a single Nb adatom on bare AlN(10-10) was studied in r2SCAN+rVV10 (remark: this method missed its lab check on metal adatoms; functionals disagree on its spin), where its adatom adsorption energy E_ads (gas-phase atom as zero, negative if bound) equals -3.731 eV.

Within r2SCAN+rVV10, Pd/NiAl(110) (single adatom, bare surface) (remark: this method missed its lab check on metal adatoms) is found to have an adatom adsorption energy E_ads (gas-phase atom as zero, negative if bound) of -4.218 eV.

Within PBEsol, a single tungsten adatom on Al(111) whose surface layer is a quarter Zn (remark: the same calculation in r2SCAN+rVV10 missed its lab check on metal adatoms; the adatom is metastable, as it's lower once it enters or rearranges the surface; the adatom is partly embedded, or the surface buckles under it; functionals disagree on its spin; the added element's arrangement is assumed) is found to have an adatom adsorption energy E_ads (gas-phase atom as zero, negative if bound) of -5.105 eV.

Within PBEsol, one Bi atom adsorbed on Si(111) with each topmost Si atom capped by a single F (remark: the same calculation in r2SCAN+rVV10 missed its lab check on metal adatoms; the adatom is metastable, as it's lower once it enters or rearranges the surface; an idealized termination) is found to have an adatom adsorption energy E_ads (gas-phase atom as zero, negative if bound) of -0.061 eV.

an adsorbed Ag monomer on Cu(111) stretched biaxially by 1.5% was studied in RPBE (remark: the same calculation in r2SCAN+rVV10 missed its lab check on metal adatoms), where its adatom adsorption energy E_ads (gas-phase atom as zero, negative if bound) equals -1.823 eV.

a single Zn adatom on α-quartz SiO2(0001) with 9.7 geminal silanols per nm² was studied in HSE06+D3(BJ)//r2SCAN+rVV10 (remark: the same calculation in r2SCAN+rVV10 missed its lab check on metal adatoms; the adatom is only metastable, as it can react with the surface), where its adatom adsorption energy E_ads (gas-phase atom as zero, negative if bound) equals -0.221 eV.

C/RuAl(110) (single adatom, bare surface) was studied in rev-vdW-DF2 (remark: not checked against measurements), where its adatom adsorption energy E_ads (gas-phase atom as zero, negative if bound) equals -7.532 eV.

Within RPBE, a single Ni adatom on Mo(110) under 3% of biaxial compression (remark: the same calculation in r2SCAN+rVV10 missed its lab check on metal adatoms) is found to have an adatom adsorption energy E_ads (gas-phase atom as zero, negative if bound) of -4.103 eV.

Within RPBE, a H adatom on Ir(110) (remark: not checked against measurements) is found to have an adatom adsorption energy E_ads (gas-phase atom as zero, negative if bound) of -2.676 eV.

Within r2SCAN+rVV10, a single Hf adatom on a clean WC(0001) slab terminated by W (remark: this method missed its lab check on metal adatoms) is found to have an adatom adsorption energy E_ads (gas-phase atom as zero, negative if bound) of -5.896 eV.

Within PBEsol, H/MgO(100) (single adatom, bare surface) (remark: not checked against measurements) is found to have an adatom adsorption energy E_ads (gas-phase atom as zero, negative if bound) of -0.742 eV.

Within PBEsol, Ag adatom/4H-SiC(0001):H (one H on each outermost Si) (remark: the same calculation in r2SCAN+rVV10 missed its lab check on metal adatoms) is found to have an adatom adsorption energy E_ads (gas-phase atom as zero, negative if bound) of -0.406 eV.

a single Mn atom adsorbed on TiN(111) with a complete O overlayer at the bulk-continuation N sites was studied in r2SCAN+rVV10 (remark: this method missed its lab check on metal adatoms; an idealized termination), where its adatom adsorption energy E_ads (gas-phase atom as zero, negative if bound) equals -2.724 eV.

isolated Ag(ads) on biaxially strained Ru(0001) (ε = −3%, compressive) was studied in PBEsol (remark: the same calculation in r2SCAN+rVV10 missed its lab check on metal adatoms), where its adatom adsorption energy E_ads (gas-phase atom as zero, negative if bound) equals -2.897 eV.

a Ta adatom on V(110) was studied in RPBE (remark: the same calculation in r2SCAN+rVV10 missed its lab check on metal adatoms; the program warned about an electronic state; the slab's magnetism may be an artefact), where its adatom adsorption energy E_ads (gas-phase atom as zero, negative if bound) equals -6.053 eV.

a single Mn adatom on monolayer h-BN under 1.5% of biaxial tension was studied in r2SCAN+rVV10 (remark: this method missed its lab check on metal adatoms), where its adatom adsorption energy E_ads (gas-phase atom as zero, negative if bound) equals -0.164 eV.

Within RPBE, isolated Ag(ads) on biaxially strained Pt(111) (ε = −3%, compressive) (remark: the same calculation in r2SCAN+rVV10 missed its lab check on metal adatoms) is found to have an adatom adsorption energy E_ads (gas-phase atom as zero, negative if bound) of -2.008 eV.

Within RPBE, a V adatom on Ni(100) (remark: the same calculation in r2SCAN+rVV10 missed its lab check on metal adatoms; functionals disagree on its spin) is found to have an adatom adsorption energy E_ads (gas-phase atom as zero, negative if bound) of -4.089 eV.

Within HSE06+D3(BJ)//r2SCAN+rVV10, a single Sb adatom on bare InAs(110) (remark: not checked against measurements) is found to have an adatom adsorption energy E_ads (gas-phase atom as zero, negative if bound) of -1.989 eV.

Within PBEsol, an Al adatom on Rh(111) (remark: the same calculation in r2SCAN+rVV10 missed its lab check on metal adatoms) is found to have an adatom adsorption energy E_ads (gas-phase atom as zero, negative if bound) of -4.751 eV.

Within RPBE, a single Sb adatom on Hf(0001) (remark: not checked against measurements; the slab's magnetism may be an artefact) is found to have an adatom adsorption energy E_ads (gas-phase atom as zero, negative if bound) of -3.858 eV.